At the HSE06 level, trigonal Mg6ZnAl [P3m1] shows an average DOS within approximately ±0.4 eV of the Fermi level of 0.342 states/eV per atom.

According to r2SCAN, LuPt2Si2 [P4/nmm] has an average DOS within approximately ±0.4 eV of the Fermi level of 0.408 states/eV per atom.

According to optPBE-vdW, a Cu substitutional on Au in tetragonal Ba2Pd4AuGe3 [P-4m2] (substituted fraction x = 1/4) has an average DOS within approximately ±0.4 eV of the Fermi level of 0.534 states/eV per atom.

According to PBEsol, Sr2YRh4Sb3 [P-4m2] (remark: doubtful: the average over energy may be far from the value at the Fermi level itself, and can even change the other way) has an average DOS within approximately ±0.4 eV of the Fermi level of 0.645 states/eV per atom.